| Compound | Case | Functional | Remark | Result |
|---|---|---|---|---|
| non-crystalline In-Ga oxide of metal composition In:Ga = 3:1 | O atom (bonded to 4 In; 3.41 Å from the defect) at an O vacancy (charge 0; the missing O was bonded to 3 In; nearest metals In at 1.7 Å, In at 2.0 Å, In at 2.1 Å, In at 3.7 Å and In at 3.7 Å) | LAK on r²SCAN geometries | such values missed their lab check; a learned potential made the glass; the structure isn't a minimum in HSE06; it may ionize in a larger cell | ¹⁷O QCC (C_Q) -1.21 MHz |
| non-crystalline InGaZnO4 | O atom (bonded to 1 In and 2 Ga; 3.04 Å from the defect) at interstitial H (charge -1; as a hydroxyl; nearest metals Ga at 2.4 Å, Ga at 2.6 Å, Zn at 2.9 Å, In at 2.9 Å and Zn at 3.0 Å) | LAK on r²SCAN geometries | such values missed their lab check; a learned potential made the glass; it may ionize in a larger cell; metals trap two of the electrons, and in HSE06 such forms are almost never as stable as charge +1; includes a lasting rearrangement of the glass | ¹⁷O QCC (C_Q) 4.78 MHz |
| non-crystalline In2O3 | O atom (bonded to 4 In at 2.13 to 2.49 Å), non-defective cell, melt-quench realization 1 | LAK on r²SCAN geometries | such values missed their lab check; a learned potential made the glass | ¹⁷O QCC (C_Q) 3.14 MHz |
| non-crystalline In–Ga–Zn oxide with [In]:[Ga]:[Zn] = 2:1:3 | O atom (bonded to 1 In and 3 Zn; 3.20 Å from the defect) at an O vacancy (charge 0; the missing O was bonded to 1 In and 2 Zn; nearest metals In at 1.2 Å, Zn at 2.3 Å, Zn at 2.4 Å, In at 3.0 Å and Zn at 3.1 Å) | DFT-r2SCAN | such values missed their lab check; a learned potential made the glass; includes a lasting rearrangement of the glass | ¹⁷O QCC (C_Q) -1.48 MHz; EFG tensor asymmetry 0.72 |
| amorphous In-Ga-Zn oxide (In:Ga:Zn = 1:1:4) | O atom (bonded to 4 Zn; 3.18 Å from the defect) at an O vacancy holding one H (charge +1; as H on metal; the missing O was bonded to 1 Ga and 2 Zn; nearest metals Ga at 1.7 Å, Zn at 1.9 Å, Zn at 2.9 Å, Ga at 3.4 Å and Zn at 3.4 Å) | DFT-r2SCAN | such values missed their lab check; a learned potential made the glass | ¹⁷O QCC (C_Q) -2.11 MHz; EFG tensor asymmetry 0.79 |
| non-crystalline In–Ga–Zn oxide with [In]:[Ga]:[Zn] = 1:2:1 | O atom (bonded to 1 In and 2 Ga; 3.63 Å from the defect) (the higher in coupling of 2 such) at an O vacancy holding two H (charge 0; as two H on metals; the missing O was bonded to 1 Ga and 3 Zn; nearest metals Zn at 1.7 Å, Zn at 1.9 Å, Zn at 1.9 Å, Ga at 2.4 Å and In at 3.5 Å) | HSE06 on r²SCAN geometries | such values missed their lab check; a learned potential made the glass; includes a lasting rearrangement of the glass | ¹⁷O QCC (C_Q) 6.30 MHz |
| non-crystalline In–Ga–Zn oxide with [In]:[Ga]:[Zn] = 3:1:2 | O atom (bonded to 2 In and 2 Zn; 3.36 Å from the defect) at an O vacancy (charge 0; the missing O was bonded to 3 In; nearest metals In at 1.3 Å, In at 1.9 Å, In at 2.6 Å, In at 3.6 Å and Zn at 3.8 Å) | DFT-r2SCAN | such values missed their lab check; a learned potential made the glass | ¹⁷O QCC (C_Q) 1.91 MHz; EFG tensor asymmetry 0.55 |
| amorphous In-Ga-Zn oxide (In:Ga:Zn = 2:3:1) | O atom (bonded to 2 In and 2 Ga at 1.85 to 2.31 Å), defect-free, quenched sample 1 | r²SCAN with semicore states | such values missed their lab check; a learned potential made the glass | ¹⁷O QCC (C_Q) -2.41 MHz |
| non-crystalline In–Ga–Zn oxide with [In]:[Ga]:[Zn] = 5:1:3 | O atom (neighbours Ga at 1.89 Å (which has 4 O), Zn at 2.02 Å (4 O), In at 2.24 Å (6 O), In at 2.42 Å (5 O); 2.7 Å from the defect) at an O vacancy (charge 0; the missing O was bonded to 4 In; nearest metals In at 1.7 Å, In at 1.9 Å, In at 2.1 Å, In at 2.6 Å and Zn at 3.2 Å) | DFT-r2SCAN | such values missed their lab check; a learned potential made the glass; it may ionize in a larger cell | ¹⁷O QCC (C_Q) 1.86 MHz; EFG tensor asymmetry 0.39 |
| non-crystalline In–Ga–Zn oxide with [In]:[Ga]:[Zn] = 4:1:1 | O atom (bonded to 4 In; 3.24 Å from the defect) at interstitial H (charge -1; as H on metal; nearest metals In at 1.8 Å, In at 2.0 Å, In at 2.4 Å, In at 3.2 Å and In at 3.6 Å) | DFT-r2SCAN | such values missed their lab check; a learned potential made the glass; the structure isn't a minimum in HSE06; usually not the lowest form at this charge; includes a lasting rearrangement of the glass; the sign means little, as η is near 1 | ¹⁷O QCC (C_Q) 1.62 MHz; EFG tensor asymmetry 1 |
| amorphous In-Ga oxide (In:Ga = 1:5) | O atom (bonded to 3 Ga at 1.85 to 2.06 Å), defect-free, quenched sample 2 | r²SCAN with semicore states | such values missed their lab check; a learned potential made the glass | ¹⁷O QCC (C_Q) 3.26 MHz |
| non-crystalline In–Ga–Zn oxide with [In]:[Ga]:[Zn] = 1:3:6 | O atom (bonded to 1 Ga and 3 Zn; 3.11 Å from the defect) at an O vacancy holding one H (charge -1; as H on metal; the missing O was bonded to 2 Ga and 2 Zn; nearest metals Ga at 1.3 Å, Zn at 1.8 Å, Zn at 2.0 Å, Zn at 3.1 Å and Ga at 3.6 Å) | HSE06 on r²SCAN geometries | such values missed their lab check; a learned potential made the glass; metals trap two of the electrons, and in HSE06 such forms are almost never as stable as charge +1; includes a lasting rearrangement of the glass | ¹⁷O QCC (C_Q) 2.42 MHz |
| amorphous In-Ga-Zn oxide (In:Ga:Zn = 2:2:1) | O atom (bonded to 1 In and 2 Ga at 1.87 to 2.14 Å), defect-free, quenched sample 3 | LAK on r²SCAN geometries | such values missed their lab check; a learned potential made the glass | ¹⁷O QCC (C_Q) 4.83 MHz |
| non-crystalline In-Zn oxide of metal composition In:Zn = 5:1 | O atom (bonded to 3 In and 1 Zn; 2.61 Å from the defect) at interstitial H (charge -1; as H on metal; nearest metals In at 1.9 Å, In at 1.9 Å, In at 2.1 Å, In at 3.0 Å and In at 3.2 Å) | LAK on r²SCAN geometries | such values missed their lab check; a learned potential made the glass; usually not the lowest form at this charge | ¹⁷O QCC (C_Q) -1.38 MHz |
| non-crystalline In–Ga–Zn oxide with [In]:[Ga]:[Zn] = 2:1:1 | O atom (bonded to 2 In and 1 Ga; 3.47 Å from the defect) at an O vacancy holding one H (charge -1; as H on metal; the missing O was bonded to 2 In and 1 Ga; nearest metals Ga at 1.5 Å, In at 1.7 Å, In at 2.3 Å, Ga at 3.8 Å and In at 3.9 Å) | DFT-r2SCAN | such values missed their lab check; a learned potential made the glass; metals trap two of the electrons, and in HSE06 such forms are almost never as stable as charge +1 | ¹⁷O QCC (C_Q) 5.34 MHz; EFG tensor asymmetry 0.52 |
| amorphous In-Ga-Zn oxide (In:Ga:Zn = 3:1:1) | O atom (bonded to 4 In and 1 Ga; to 3 In and 1 Ga without the defect; 3.44 Å from the defect) at interstitial H (charge +1; as a hydroxyl; nearest metals In at 2.5 Å, Zn at 2.6 Å, In at 2.8 Å, In at 2.8 Å and Zn at 2.8 Å) | LAK on r²SCAN geometries | such values missed their lab check; a learned potential made the glass; includes a lasting rearrangement of the glass | ¹⁷O QCC (C_Q) -2.67 MHz |